formula & space group & system & theory & longest distance from Li to its first shell of neighbours [Å] & mean transverse strain [%] \\
\hline
LiNbO$_{3}$ & P2$_{1}$/c, no. 14 & uniaxial strain ∥ [100]: -1.5% & PBEsol & 2.240 & 0.349 \\